Computed values

Calculations on a neutral W vacancy (8-fold site) in V4W3Mn [P4/mmm] (32-atom cell) with DFT (PBEsol) yield a density of electronic states g(E) within roughly 0.4 eV on either side of the Fermi level of 0.795 states/eV per atom.

With HSEsol, we obtain for a neutral hydrogen interstitial in trigonal HfSnS2Te2 [#164] (24-atom cell) a density of electronic states g(E) within roughly 0.4 eV on either side of the Fermi level of 0.179 states/eV per atom.

Calculations on Nb substituting for Zr in ZrRh3Zn2 [P-3m1] (1 in 6) with hybrid DFT (HSE06) yield a density of electronic states g(E) within roughly 0.4 eV on either side of the Fermi level of 0.276 states/eV per atom.

Calculations on orthorhombic Hf4AuGeC2 [#38] with DFT-LDA yield a density of electronic states g(E) within roughly 0.4 eV on either side of the Fermi level of 0.445 states/eV per atom.

With r²SCAN+D3(BJ), we obtain for chlorine at the sulfur position (site 1 of 7) in trigonal ordered NbMoS3.5Se0.5 [#156] (1 in 21) a density of electronic states g(E) within roughly 0.4 eV on either side of the Fermi level of 0.332 states/eV per atom.

With DFT (r2SCAN), we obtain for neutral antisite palladium on the aluminum sublattice in hexagonal YPd2Al3 [#191] (54-atom cell) a density of electronic states g(E) within roughly 0.4 eV on either side of the Fermi level of 0.427 states/eV per atom.

Calculations on TiPt9Cu2 [P4/mmm] with DFT (PBEsol) yield a density of electronic states g(E) within roughly 0.4 eV on either side of the Fermi level of 0.878 states/eV per atom.

With hybrid DFT (HSE06), we obtain for sodium at the bismuth position in anti-ThCr2Si2-type La2BiO2 (1 in 5) a density of electronic states g(E) within roughly 0.4 eV on either side of the Fermi level of 0.165 states/eV per atom.

With DFT (r2SCAN), we obtain for MgSc5Pt4 [P4/mmm] a density of electronic states g(E) within roughly 0.4 eV on either side of the Fermi level of 0.668 states/eV per atom.

With DFT (PBEsol), we obtain for orthorhombic Ti5Ru6Al [#71] a density of electronic states g(E) within roughly 0.4 eV on either side of the Fermi level of 0.347 states/eV per atom.

With hybrid DFT (HSE06), we obtain for a neutral yttrium-site vacancy (next to 5 Al, 6 Y and 4 Zn) in orthorhombic Y3Zn2Al3 [#63] (48-atom cell) a density of electronic states g(E) within roughly 0.4 eV on either side of the Fermi level of 0.470 states/eV per atom.

Calculations on W substituting for Mo (site 1 of 3) in Mo3VS3Te5 [P1] (1 in 6) with optB88-vdW yield a density of electronic states g(E) within roughly 0.4 eV on either side of the Fermi level of 0.331 states/eV per atom.

Calculations on P substituting for Se in Zr3Zn4Se [I4/mcm] (1 in 4) with HISS yield a density of electronic states g(E) within roughly 0.4 eV on either side of the Fermi level of 0.383 states/eV per atom.

Calculations on a neutral Nb vacancy in NbAlC [P4/nmm] (48-atom cell) with vdW-DF3-opt2 yield a density of electronic states g(E) within roughly 0.4 eV on either side of the Fermi level of 0.442 states/eV per atom.

With r²SCAN+SOC, we obtain for Cd substituting for Mg (14-fold site) in Mg3Ag4Al [I4/mmm] (1 in 15) a density of electronic states g(E) within roughly 0.4 eV on either side of the Fermi level of 0.226 states/eV per atom.

Calculations on orthorhombic PtSi2 [#58] with HISS (remark: doubtful: the k-mesh, or the interpolation on it, may be too coarse) yield a density of electronic states g(E) within roughly 0.4 eV on either side of the Fermi level of 0.219 states/eV per atom.